Computed values

Crystal, Symmetry, Case, Functional, Result, lab value
Sc4CdP4S, R3m, -, r²SCAN, calculated density 2.879 g cm⁻³; avg. NN distance rNN 2.527 Å; lattice parameter along the a axis 4.183 Å; c lattice constant 51.19 Å; ⟨d⟩ from the Sc site to its 4 NNs 2.554 Å, -
SnMnSr2O6, I4/m, -, r²SCAN, calculated density 6.118 g cm⁻³; avg. NN distance rNN 2.057 Å; lattice parameter along the a axis 5.519 Å; c lattice constant 7.928 Å; ⟨d⟩ from the Mn site to its 6 NNs 1.907 Å, -
RuWN, C2/m, -, r²SCAN, calculated density 14.40 g cm⁻³; avg. NN distance rNN 2.137 Å; lattice parameter along the a axis 10.02 Å; cell length b 2.839 Å; c lattice constant 4.906 Å; conventional unit cell angle β 98.74 deg, -
K2PdS3, C2/m, -, HSE06, calculated density 3.314 g cm⁻³; avg. NN distance rNN 2.623 Å; lattice parameter along the a axis 6.756 Å; cell length b 11.77 Å; c lattice constant 7.492 Å; conventional unit cell angle β 109.1 deg, -
WB2, R-3m, -, r²SCAN, calculated density 12.46 g cm⁻³; avg. NN distance rNN 1.935 Å; lattice parameter along the a axis 3.010 Å; c lattice constant 20.94 Å; ⟨d⟩ from the W site to its 10 NNs 2.340 Å, WB2 (hexagonal): density = 12.75 g/cm³
ZnHgRb2F6, Fm-3m, -, r²SCAN, calculated density 5.671 g cm⁻³; avg. NN distance rNN 2.258 Å; lattice parameter along the a axis 8.641 Å; ⟨d⟩ from the Hg site to its 6 NNs 2.296 Å, -
CuLiTe, F-43m, -, HSE06, calculated density 5.379 g cm⁻³; avg. NN distance rNN 2.708 Å; lattice parameter along the a axis 6.254 Å; ⟨d⟩ from the Te site to its 8 NNs 2.708 Å, -
AlCuPdIr, F-43m, -, r²SCAN, calculated density 12.12 g cm⁻³; avg. NN distance rNN 2.587 Å; lattice parameter along the a axis 5.974 Å; ⟨d⟩ from the Pd site to its 8 NNs 2.587 Å, -
Cu2ZnZrSe4, I-4, -, r²SCAN, calculated density 5.389 g cm⁻³; avg. NN distance rNN 2.447 Å; lattice parameter along the a axis 5.677 Å; c lattice constant 11.46 Å; ⟨d⟩ from the Zr site to its 4 NNs 2.560 Å, -
NaInSiO4, I-4, -, r²SCAN, calculated density 3.610 g cm⁻³; avg. NN distance rNN 1.792 Å; lattice parameter along the a axis 4.917 Å; c lattice constant 8.748 Å; ⟨d⟩ from the Si site to its 4 NNs 1.635 Å, -
SnGe7Si4, P1, -, r²SCAN, calculated density 4.505 g cm⁻³; avg. NN distance rNN 2.413 Å; lattice parameter along the a axis 6.937 Å; cell length b 6.937 Å; c lattice constant 6.937 Å; average distance d_avg from Ge to the 4 nearest atoms 2.461 Å, -
GaAl3AsBi3, P3m1, -, r²SCAN, calculated density 5.930 g cm⁻³; avg. NN distance rNN 2.642 Å; lattice parameter along the a axis 4.372 Å; c lattice constant 14.42 Å; ⟨d⟩ from the Bi site to its 4 NNs 2.722 Å, -
Cd2NiRh, P4/mmm, -, r²SCAN, calculated density 10.32 g cm⁻³; avg. NN distance rNN 2.724 Å; lattice parameter along the a axis 4.391 Å; c lattice constant 3.224 Å; ⟨d⟩ from the Cd site to its 8 NNs 2.724 Å, -
NiLa2C2, I4/mmm, -, r²SCAN, calculated density 6.373 g cm⁻³; avg. NN distance rNN 2.130 Å; lattice parameter along the a axis 3.895 Å; c lattice constant 12.38 Å; average distance from the C site to its first coordination shell 1.800 Å, -
CaCdGe, P4/nmm, -, r²SCAN, calculated density 5.257 g cm⁻³; avg. NN distance rNN 2.925 Å; lattice parameter along the a axis 4.399 Å; c lattice constant 7.348 Å; ⟨d⟩ from the Cd site to its 12 NNs 3.089 Å, -
AlPdYSi2, I-4m2, -, r²SCAN, calculated density 5.447 g cm⁻³; avg. NN distance rNN 2.534 Å; lattice parameter along the a axis 4.002 Å; c lattice constant 10.60 Å; ⟨d⟩ from the Y site to its 16 NNs 3.189 Å, -
PtZrGe, F-43m, "(001) biaxial strain, ε = -1.5%", r²SCAN, calculated density 10.28 g cm⁻³; avg. NN distance rNN 2.661 Å; minimum first-shell coordination distance d_min of Pt 2.661 Å; maximum distance from Pt to its first-shell neighbors 2.661 Å; perpendicular strain ε⊥ along the (001) normal 1.718 %, -
ScNaCs2H6, Fm-3m, -, r²SCAN, calculated density 3.093 g cm⁻³; avg. NN distance rNN 2.301 Å; lattice parameter along the a axis 9.003 Å; ⟨d⟩ from the Sc site to its 6 NNs 2.021 Å, -
Cu2PbO3, Cmmm, -, r²SCAN, calculated density 7.748 g cm⁻³; avg. NN distance rNN 2.021 Å; lattice parameter along the a axis 3.911 Å; cell length b 11.58 Å; c lattice constant 3.617 Å; ⟨d⟩ from the Pb site to its 8 NNs 2.680 Å, -
V2W3C5, P-6m2, -, r²SCAN, calculated density 11.88 g cm⁻³; avg. NN distance rNN 2.154 Å; lattice parameter along the a axis 2.889 Å; c lattice constant 13.79 Å; ⟨d⟩ from the V site to its 6 NNs 2.139 Å, -
CsBaCO3F, P-6m2, -, HSE06, calculated density 4.144 g cm⁻³; avg. NN distance rNN 1.935 Å; lattice parameter along the a axis 5.599 Å; c lattice constant 5.155 Å; ⟨d⟩ from the Ba site to its 8 NNs 2.758 Å, -
AuMgF4, P21/c, -, r²SCAN, calculated density 6.645 g cm⁻³; avg. NN distance rNN 2.029 Å; lattice parameter along the a axis 5.533 Å; cell length b 4.968 Å; c lattice constant 5.534 Å; conventional unit cell angle β 102.4 deg, -
ZnNaAs, P-6m2, -, HSE06, calculated density 3.930 g cm⁻³; avg. NN distance rNN 2.710 Å; lattice parameter along the a axis 4.159 Å; c lattice constant 4.606 Å; ⟨d⟩ from the Na site to its 12 NNs 3.327 Å, -
Al4CaSrO8, Pm, -, r²SCAN, calculated density 4.019 g cm⁻³; avg. NN distance rNN 1.958 Å; lattice parameter along the a axis 5.599 Å; cell length b 3.796 Å; c lattice constant 7.209 Å; conventional unit cell angle β 101.3 deg, -